When monoclinic Al2Ga6TeS5Se2 (space group #8) is calculated with PET-OMAD-S+D3(BJ) (machine-learned potential), the bulk modulus K is 38 GPa. When a neutral phosphorus-on-arsenic antisite (site 4 of 5) in triclinic In4Al3P2As5 (space group #1) (28 atoms/cell) is calculated with DD-RSH-CAM, the calculated maximum gap around the Fermi energy is 1.437 eV and the calculated HOMO-LUMO energy gap ΔEHL is 1.437 eV. When a neutral Ru vacancy in RuCuCo2Al4 (space group I4/mmm) (32-atom cell, from the pure elements) is calculated with GGA-PBEsol, the E_form is 1.4 eV. When a (001)-oriented surface of monoclinic Al2V2O7 (space group #15) (9.7 Å thin film) is calculated with HSE, the net spin moment is 0.2 μB/atom. We ran N12 on a neutral Sc-on-Hf antisite in Sc4HfNi5 (space group P4/mmm) (40-atom cell, from the pure elements) (remark: doubtful: it includes the strain energy of another functional's geometry) and found that its E_form is 0.0 eV. When tetragonal Ca2Pd2Bi (space group #127) is calculated with HSE, the calculated band gap is 0.0 eV. When a neutral Sr interstitial in SrRh4Si3 (space group P4/mmm) (32-atom cell, from the pure elements) is calculated with r²SCAN+rVV10+SOC (remark: doubtful: it includes the strain energy of another functional's geometry), the E_form is 4.6 eV. We ran DFT-LDA on a neutral niobium vacancy (site 1 of 2) in trigonal HfNb2VN4 (space group #156) (32 atoms/cell) and found that its near-Fermi-level density of states (DOS, window half-width ≈ 0.4 eV) is 0.391 states/eV per atom.